Calculated properties

At the r2SCAN level, Y2VO4(AsO4) (I-4m2) shows a refractive indices for light polarised (across c) of 1.854 and a refractive indices for light polarised (along c) of 2.014.